DFT results

Al₄MoTi [No. 119] by SG4 => density of states within about 0.4 eV of the Fermi energy 0.640 states/eV per atom
Al₂C₄Ta₅Zr [No. 164], titanium atom occupying a tantalum lattice site (site 3 of 3), 1 out of 20 by DFT (PBEsol) => density of states within about 0.4 eV of the Fermi energy 0.272 states/eV per atom
Ga₂IrRuSr [No. 119], neutral antisite iridium on the gallium sublattice, 25-atom supercell by DFT (r2SCAN) (remark: doubtful: the average over energy may be far from the value at the Fermi level itself, and can even change the other way) => density of states within about 0.4 eV of the Fermi energy 0.674 states/eV per atom
Au₂BaY [No. 123] by MS1 => density of states within about 0.4 eV of the Fermi energy 0.732 states/eV per atom
Mg₅PtY [No. 63], cadmium atom occupying a magnesium lattice site (10-fold site), 1 out of 30 by AM05 => density of states within about 0.4 eV of the Fermi energy 0.486 states/eV per atom
PtPd3Al3Si [R3] by rMS-RPBEl => density of states within about 0.4 eV of the Fermi energy 0.258 states/eV per atom
Ba₃O₉Sc₂Ta [No. 164], neutral antisite scandium on the barium sublattice (site 1 of 2), 30-atom supercell by DFT (r2SCAN) => density of states within about 0.4 eV of the Fermi energy 0.431 states/eV per atom
Al₃Au₈La₃ [No. 2], neutral gold vacancy (site 4 of 4), 28-atom supercell by DFT (r2SCAN) => density of states within about 0.4 eV of the Fermi energy 0.514 states/eV per atom
BaGa₂Pt₂ [No. 139], neutral gallium vacancy, 25-atom supercell by HISS => density of states within about 0.4 eV of the Fermi energy 0.407 states/eV per atom
CuIrMg₃Y₃Zn [No. 143] by DFT (r2SCAN) => density of states within about 0.4 eV of the Fermi energy 0.747 states/eV per atom
Al₂Ga₆N₅P₃ [No. 8], silicon atom occupying a phosphorus lattice site (site 3 of 3), 1 out of 6 by hybrid DFT (HSE06) => density of states within about 0.4 eV of the Fermi energy 0.045 states/eV per atom
CoTa₂ [No. 140], molybdenum atom occupying a cobalt lattice site, 1 out of 8 by DFT (PBEsol) => density of states within about 0.4 eV of the Fermi energy 0.991 states/eV per atom
Ge₂Ni₂PtRh [No. 99], neutral antisite rhodium on the nickel sublattice, 24-atom supercell by SCAN+rVV10 => density of states within about 0.4 eV of the Fermi energy 0.529 states/eV per atom
AsNi₂PRh₂ [No. 99] by hybrid DFT (HSE06) (remark: doubtful: the average over energy may be far from the value at the Fermi level itself, and can even change the other way) => density of states within about 0.4 eV of the Fermi energy 0.105 states/eV per atom
PuNi2Si2 [I4/mmm] by DFT (PBEsol) => density of states within about 0.4 eV of the Fermi energy 1.716 states/eV per atom, largest atomic spin magnetic moment 4.693 μ_B
Ag₂LaSn₂ [No. 129], indium atom occupying a tin lattice site (4-fold site), 12.5% In substitution by LAK => density of states within about 0.4 eV of the Fermi energy 0.387 states/eV per atom